{"compound": "rhombohedral PdMg", "space_group": "R-3m", "method": "PET-MAD-S 1.6 (machine-learned potential)", "polycrystalline shear modulus in the Voigt-Reuss-Hill approximation [GPa]": 23.59, "Young's modulus (Voigt–Reuss–Hill average) [GPa]": 64.84, "ΔE relative to the CsCl-type structure [meV atom⁻¹]": 205.9, "Voigt-Reuss-Hill Poisson ratio ν_VRH": 0.374, "polycrystalline longitudinal sound velocity [km/s]": 4.203, "vt (polycrystal) [km/s]": 1.883}
{"compound": "In4SbAs3", "space_group": "P-43m", "method": "PET-OMat-S+D3(BJ) (machine-learned potential)", "heat of formation [eV per atom]": -0.12}
{"compound": "tetragonal TiWRu2N2", "space_group": "P4mm", "method": "PET-OMat-S (machine-learned potential)", "lowest q = 0 optical phonon frequency ν_opt (minus sign if imaginary) [cm^-1]": -255.8}
{"compound": "Sn2SiGeO8", "space_group": "Pmmm", "system": "+0.5% uniaxial strain along [100]", "method": "rigid-ion Morse (force field)", "cell volume per atom [Å3/atom]": 10.4}
{"compound": "ScSbSe2Te", "system": "sheet, +2% biaxial strain in its plane", "method": "WC", "lowest q = 0 optical phonon frequency ν_opt (minus sign if imaginary) [cm^-1]": 53.86}
{"compound": "delafossite PtCoO2", "system": "(11-20)-plane biaxial strain: +1.5%", "method": "PET-OMAD-S (machine-learned potential)", "cell volume per atom [Å3/atom]": 10.2}
{"compound": "monoclinic GeSi3", "space_group": "C2", "method": "r2SCAN+rVV10", "remark": "doubtful", "DOS within ~0.2 eV of EF [states/eV per atom]": 0.057}
{"compound": "zinc-blende AgI", "system": "relaxed from I-4m2", "method": "PBE+D3(BJ)", "ρ_calc [g cm⁻³]": 5.687, "average distance from each atom to its closest neighbor [Å]": 2.813, "a [Å]": 6.497, "shortest interatomic distance involving Ag [Å]": 2.813, "expt.": "density = 5.688 g/cm³ (miersite, sphalerite type, 298 K, X-ray diffraction), a = 6.49 Å (zincblende (B3))"}